Computed values

| compound | system | theory | remark | NQCC C_Q for ¹⁷O [MHz] | η (EFG) |
|---|---|---|---|---|---|
| amorphous InGaZnO4 with a low mass density of 5.53 g cm⁻³ | O atom (bonded to 1 In and 2 Zn at 1.96 to 2.06 Å), quenched structure 6, no defects | r²SCAN | such values missed their lab check; a learned potential made the glass | 4.25 | 0.05 |
| amorphous phase of In-Ga-Zn-O with 3:1:1 cation stoichiometry | O atom (bonded to 2 In and 2 Zn; 3.57 Å from the defect) at an O vacancy holding two H (charge 0; as two H on metals; the missing O was bonded to 1 In and 3 Zn; nearest metals Zn at 1.9 Å, Zn at 2.1 Å, In at 2.1 Å, Zn at 2.8 Å and Zn at 3.3 Å) | r²SCAN | such values missed their lab check; a learned potential made the glass | -1.60 | 0.67 |